{"compound": "ZrNbN(100) slab", "space_group": "P4/nmm, tetragonal", "system": "9.9 Å thick film", "method": "HSE12s", "work function [eV]": 3.15}
{"compound": "Cu2O3", "space_group": "Fdd2", "system": "(110) surface, 7.5 Å film", "method": "mBEEF", "work function [eV]": 5.69}